[HSE06 hybrid DFT] Ir2SbAsS2 in P21, +2.25% shear strain between [100] and [010] (remark: doubtful): electron band mass = 0.49 mₑ